formula & symmetry & system & theory & E_vac − E_VBM [eV] \\
\hline
BaAg2GeS4(001) surface & I-42m, #121 & - & r²SCAN+rVV10 & 5.2 \\
Al2GeO5 & Pnnm & (110) surface & r²SCAN & 7.9 \\